Computed values

Calculations on Hf2 S1 Se5 V1 (space group Cm) with DFT (LDA) (remark: doubtful: it includes the strain energy of another functional's geometry) yield an energy of formation of -1.1 eV/atom.
With PET-MAD-S 1.6 (machine-learned potential), we obtain for F1 H5 Rb2 Si1 (space group I4mm) (remark: without LO-TO splitting) a top optical phonon of 1862 cm-1.
Calculations on Cr2 Pd1 Te6 (space group P-31m) with PBEsol+DMFT yield a largest lasting moment of a d shell in the paramagnet of 3.129 μB and a largest instantaneous moment of a d shell of 3.387 μB.
With hybrid DFT (HSE06), we obtain for In1 Mn1 Ti2 (space group P4/mmm) (under an applied pressure of 8 GPa) a theoretical band gap of 0.0 eV.